Within PBEsol, InAlGaN2Sb in Cm (2 + 2 superlattice) is found to have a mean separation ⟨d⟩ between gallium and its 3 closest neighbors of 1.922 Å and a mean separation ⟨d⟩ between aluminum and its 3 closest neighbors of 1.868 Å.